When FeNaO3 in #148 is calculated with PBEsol, the hole effective mass mh* harmonically averaged over directions is 3.911 m₀ and the max. atomic spin moment ms is 2.113 μB.
We ran r2SCAN on calcium squarate in #141 (under uniaxial strain of +1.6% in the [100] direction) (remark: doubtful) and found that its hole effective mass mh* harmonically averaged over directions is 3.471 m₀.
We ran LDA on Pb2SrTe3 in #164 and found that its hole effective mass mh* harmonically averaged over directions is 0.196 m₀, its modulus of rigidity (Hill average) is 25.92 GPa, its E_Hill is 65.46 GPa, its C11 is 78.29 GPa and its C12 is 21.51 GPa.
When C2H4O2SSe in #7 (at a pressure of 6 GPa) is calculated with rev-vdW-DF2, the hole effective mass mh* harmonically averaged over directions is 1.136 m₀.
We ran BLYP+D3(BJ) on Bi3Li4SbSr4 in #107 (under uniaxial strain of +0.75% in the [100] direction) (remark: doubtful) and found that its hole effective mass mh* harmonically averaged over directions is 0.202 m₀.
When Al5As4InP2 in #156 ((0001) in-plane biaxial strain of -1.5%) is calculated with PBEsol+SOC, the hole effective mass mh* harmonically averaged over directions is 0.240 m₀.
When pre-perovskite PTO is calculated with AK13, the hole effective mass mh* harmonically averaged over directions is 1.233 m₀.
We ran optB88-vdW on half-Heusler GePtTi in #216 and found that its hole effective mass mh* harmonically averaged over directions is 0.651 m₀.
When tellurium hexafluoride in #229 (at a pressure of 6 GPa) is calculated with vdW-DF (remark: doubtful), the hole effective mass mh* harmonically averaged over directions is 4.787 m₀.
We ran PBEsol on Al3N2As in Cmc21 (+2.25% biaxial strain in the (001) plane, other dimensions held) and found that its hole effective mass mh* harmonically averaged over directions is 0.970 m₀, its E_strained − E_unstrained is 14.18 meV per atom and its direction-averaged in-plane stress σip (positive for tension) is 7.209 GPa.
We ran mTASK on C8H6N2O2Se4 in #2 and found that its hole effective mass mh* harmonically averaged over directions is 0.615 m₀.
We ran LDA on BiBr6CdCs in #149 and found that its hole effective mass mh* harmonically averaged over directions is 2.989 m₀.